First-principles data

crystal	space group	system	theory	remark	result	experimental value
Ta3Ru4Al(110) slab	P4/mmm, #123	6.5-Å-thick slab	HSE06	-	WF 4.7 eV	-
GaAl2N3	C2/m	(100) surface, 18.5 Å film	PBEsol	-	ionisation energy 4.7 eV	-
Rh2B(001) slab	Pnnm, #58	7.9-Å-thick slab	HSE06	doubtful: it includes the strain energy of another functional's geometry	surface energy σ 2.7 J m⁻²	-
Cu2ZnSiSe2Te2	C2, #5	-	AK13	-	calculated widest DOS gap near the Fermi level EF 1.065 eV; calculated gap between the highest occupied and lowest unoccupied levels 1.065 eV	-
Sc4ZrNi5(101) slab	P4/mmm, #123	12.2-Å-thick slab	PBEsol	-	surface energy σ 2.0 J m⁻²	-
ZrCr2Al4(101) slab	I4/mmm, #139	11.8-Å-thick slab	LDA	doubtful: it includes the strain energy of another functional's geometry	surface energy σ 1.9 J m⁻²	-
ZrV2Te6	C2/m	-	MS0	doubtful: it includes the strain energy of another functional's geometry	formation energy from the elements -0.6 eV per atom	-
Sc2SbBi	P63/mmc, #194	Cd atom occupying a Sc lattice site (Cd_Sc), 1 of 16 replaced	HSE06	-	DOS within ~0.4 eV of EF 0.149 states/eV per atom	-
Ag9Cu	P4/m	-	PET-OMAD-S (machine-learned potential)	-	V/N 16 Å³/atom	-
Nb6Mo5Pt(001) slab	Immm, #71	13.5-Å-thick slab	HSE06	-	calculated Eg 0.0 eV	-
La2CdZnP2O2	P-4m2, #115	-	HSE06	-	calculated Eg 1.8 eV	-
SrCu2Se2(11-20) slab	P-3m1, #164	8.2-Å-thick slab	PBEsol	-	electron affinity (EA) 2.8 eV	-
Sn2GeSiO8	C2, #5	-	PBEsol	-	calculated widest DOS gap near the Fermi level EF 2.650 eV; calculated gap between the highest occupied and lowest unoccupied levels 2.650 eV	-
Ca3ZnAl3Ge2	P31m, #157	Cu atom occupying a Ge lattice site (Cu_Ge), 1 of 6 replaced	MACE-MPA-0 (machine-learned potential)	-	substitutional energy 0.8 eV	-
Y4Ag(101) slab	I4/mmm, #139	3.5-Å-thick slab	SOGGA	-	WF 2.9 eV	-
KLaSSe	R3m, #160	-	PET-MAD-S 1.6 (machine-learned potential)	-	V/N 31 Å³/atom	-
Fe7Co(100) slab	I4/mmm, #139	4.0-Å-thick slab	PBEsol+DMFT	-	calculated Eg 0.0 eV	-
Ga8PAs4Sb3	Cm	neutral Ga vacancy (site 5 of 8), 32-atom cell	HSE06	doubtful	total spin moment per cell 0.500 μ_B; maximum spin magnetic moment on a single atom 0.201 μ_B	-
Nb2FeB2	P4/mbm	neutral Nb vacancy, 30-atom cell, from the pure elements	r2SCAN	doubtful: it includes the strain energy of another functional's geometry	formation energy 5.2 eV	-
Pt5SiBi	P4/mmm, #123	neutral antisite Pt on the Bi sublattice (Pt_Bi), simulation box of 28 atoms	r2SCAN	-	average outward breathing displacement of the defect's nearest neighbours -0.071 Å; maximum host-atom displacement 0.082 Å	-
Al2Te3	I41md	neutral Te vacancy (3-fold site), 40-atom cell	PBEsol	-	calculated widest DOS gap near the Fermi level EF 0.924 eV; calculated gap between the highest occupied and lowest unoccupied levels 0.924 eV	undoped Al2Te3 (phase not stated): band gap = 2.5 eV
3R-GaSe	-	Ru atom occupying a Ga lattice site (Ru_Ga) (site 2 of 2), 1 of 14 replaced	MS-PBEl	doubtful: it includes the strain energy of another functional's geometry	substitutional energy 2.9 eV	-
DyCuOSe	P4/nmm, #129	-	HSE06	not the ground state	maximum spin magnetic moment on a single atom 4.932 μ_B	-
Nb4W3(0001) slab	R-3m, #166	19.4-Å-thick slab	optB86b-vdW	-	WF 4.3 eV	-